First-principles data

Crystal; Symmetry; System; Method; Result
Ba3SbBO3; P63/mmc, hexagonal; -; r2SCAN+rVV10; "average phonon frequency of the Ba atoms 92 cm^-1; average phonon frequency of the Sb atoms 90 cm^-1; average phonon frequency of the B atoms 862 cm^-1; average phonon frequency of the O atoms 424 cm^-1"
mullite-type Mn2YO5; -; T/K = 600; r2SCAN+U; "lattice component of thermal conductivity (κl) 5.3 W/(m·K); lattice contribution to thermal conductivity in the isotopically pure limit 5.3 W/(m·K); κph with boundary scattering for 100 nm grains 4.0 W/(m·K); lattice thermal diffusivity 1.5 mm²/s; CV/V 3.47 MJ/(m³ K); heat-capacity-weighted anharmonic phonon linewidth as a percentage of frequency 2.3"